DFT results

With r2SCAN+rVV10, we obtain for the reaction H2O(g) → OH* + H* (dissociative adsorption; OH goes to the Ga rest atom and H to the Ga adatom) at an adatom and the nearest rest atom (bare Ga and bare Ga) on GaN (0001) surface, 2×2, Ga adatoms, otherwise adsorbate-free (surface supercell of 1.05 nm²) a length of the new O-Ga bond in the product of 1.81 Å and a length of the new H-Ga bond in the product of 1.83 Å.